Computed values

ZnPtO2 (space group P42/mmc) by DFT (r2SCAN) => volume per atom 12.4 Å3/atom
TlSbSe2 (space group P21/m) by hybrid DFT (HSE06) => calculated minimum direct energy gap 1.02 eV, calculated band gap with SOC 0.88 eV [lab value: TlSbSe2 (monoclinic, P21): band gap = 0.82 eV (single crystal)]
α-Bi2O2(SeO3) by r2SCAN+rVV10 => shear modulus 25 GPa, modulus of elasticity in tension 65 GPa
ordered InSb0.125P0.875 (space group P3m1), (10-10) surface plane by r2SCAN+rVV10 => specific surface energy 0.66 J m-2
AgVWO6 (space group Cc) by DD-r2SCANH with spin-orbit coupling => lowest direct band-to-band transition energy minus band gap in DD-r2SCANH 0.06 eV
LiGaTiGeO6 (space group Cm) by DFT (r2SCAN) => E_f -2.41 eV atom⁻¹
CoZn (space group Pm-3m), spin polarisation off by DFT (r2SCAN) => density 9.07 g/cm^3, crystal binding energy relative to isolated atoms 2.92 eV atom⁻¹, electronic DOS g(EF) 0.978 per eV per atom
SrTa2N4 (space group P21) by hybrid DFT (HSE06) => calculated minimum direct energy gap 3.87 eV, density 6.83 g/cm^3, energy relative to competing phases -12 meV atom⁻¹
MgAl2HfN4 (space group Pc) by DFT (r2SCAN) (remark: without LO-TO splitting) => highest phonon wavenumber at q = 0 (without LO–TO splitting) 782 1/cm
Ga26O3N21 (space group Pm), wavelength: 555, thickness: 200 by r2SCAN, for the best-conducting or the mean polarisation => lowest plasmon energy ħω_p (highest-conductivity or averaged polarization) 1.38 eV
ZnSn2Cl6 (space group C2/c) by DFT (r2SCAN) => density 3.36 g/cm^3, crystal binding energy relative to isolated atoms 2.97 eV atom⁻¹
Sc4Ir7As6 (space group Im-3m) by DFT (r2SCAN) => bulk modulus K 187 GPa